First-principles data

- CoCuSn4 [P4/mmm]: PBEsol (remark: without LO-TO splitting) top zone-centre optical mode 187 cm^-1
- Mg3Zn3S5Se [Cm]: PBEsol (remark: without LO-TO splitting) top zone-centre optical mode 353 cm^-1
- MnFeAl2 [Fm-3m]: PBEsol (remark: without LO-TO splitting) top zone-centre optical mode 353 cm^-1
- Sr2ScBiO6 [R-3]: SevenNet-0 (machine-learned potential) (remark: without LO-TO splitting) top zone-centre optical mode 651 cm^-1
- TaRhAl2 [P4/mmm]: PET-MAD-S 1.6 (machine-learned potential) (remark: without LO-TO splitting) top zone-centre optical mode 354 cm^-1
- CuAl2Se4 [I-42m]: PET-OMat-S (machine-learned potential) (remark: without LO-TO splitting) top zone-centre optical mode 376 cm^-1
- LiCdInSe3 [Cm]: MACE-MPA-0 (machine-learned potential) (remark: without LO-TO splitting) top zone-centre optical mode 359 cm^-1
- ScNi2Ge3 [I4/mmm]: PBEsol (remark: without LO-TO splitting) top zone-centre optical mode 321 cm^-1
- ordered Mn2Ga0.5Al2.5 [C2/m]: MACE-MPA-0 (machine-learned potential) (remark: without LO-TO splitting) top zone-centre optical mode 305 cm^-1
- Ti2Nb3Ru5 [C2/m]: PBEsol (remark: without LO-TO splitting) top zone-centre optical mode 271 cm^-1
- Au3Ge2 [P-1]: PBEsol (remark: without LO-TO splitting) top zone-centre optical mode 197 cm^-1
- MgZrIrAl [F-43m]: PBEsol (remark: without LO-TO splitting) top zone-centre optical mode 337 cm^-1
- Mg4NiO5 [C2/m]: rigid-ion Morse (force field) (remark: without LO-TO splitting) top zone-centre optical mode 666 cm^-1
- FeNi5 [Pmmm]: EAM (force field) (remark: without LO-TO splitting) top zone-centre optical mode 411 cm^-1
- CuIn2Se3Cl [Cm]: PBEsol (remark: without LO-TO splitting) top zone-centre optical mode 279 cm^-1
- ScAu8Ga2 [P-1]: PBEsol (remark: without LO-TO splitting) top zone-centre optical mode 220 cm^-1
- Co3Pd [Pm-3m]: EAM (force field) (remark: without LO-TO splitting) top zone-centre optical mode 277 cm^-1
- CsSnSb [P6_3mc]: PBEsol (remark: without LO-TO splitting) top zone-centre optical mode 165 cm^-1
- MgRh3In2 [P-3m1]: PBEsol (remark: without LO-TO splitting) top zone-centre optical mode 281 cm^-1
- VRuO3 [P-1]: SevenNet-0 (machine-learned potential) (remark: without LO-TO splitting) top zone-centre optical mode 504 cm^-1
- NbV6Mo2 [C2/m]: PET-MAD-S 1.6 (machine-learned potential) (remark: without LO-TO splitting) top zone-centre optical mode 266 cm^-1
- MgAg4Al2 [R-3m]: PET-OMat-S (machine-learned potential) (remark: without LO-TO splitting) top zone-centre optical mode 256 cm^-1
- ordered W0.5Mo0.5GeSi [Amm2]: PET-MAD-S 1.6 (machine-learned potential) (remark: without LO-TO splitting) top zone-centre optical mode 364 cm^-1
- Au3Cu3Ga [P6_3/m]: PBEsol (remark: without LO-TO splitting) top zone-centre optical mode 194 cm^-1
- Ru5Co3 [P3m1]: PET-OMat-S (machine-learned potential) (remark: without LO-TO splitting) top zone-centre optical mode 264 cm^-1
- ZrTiN [Pmn2_1]: PBEsol (remark: without LO-TO splitting) top zone-centre optical mode 587 cm^-1
- CsY2TlSe4 [P-6m2]: SevenNet-l3i5 (machine-learned potential) (remark: without LO-TO splitting) top zone-centre optical mode 205 cm^-1
- Ti4MoN4 [I4/m]: PBEsol (remark: without LO-TO splitting) top zone-centre optical mode 647 cm^-1
- Ir4CuAl5 [P4/mmm]: PBEsol (remark: without LO-TO splitting) top zone-centre optical mode 435 cm^-1
- Fe13Si2 [C2/m]: r2SCAN (remark: doubtful; without LO-TO splitting) top zone-centre optical mode 352 cm^-1
- Rh4CoAl5 [P4/mmm]: PBEsol (remark: without LO-TO splitting) top zone-centre optical mode 421 cm^-1
- W2Al [P-3m1]: PBEsol (remark: without LO-TO splitting) top zone-centre optical mode 308 cm^-1